DFT results

## Zr$_{3}$Te$_{2}$ [No. 139], Se at the Te position, 1 of 10 replaced
DFT-r2SCAN results
electronic DOS in a window of about ±0.4 eV centered on the Fermi energy: 0.581 states/eV per atom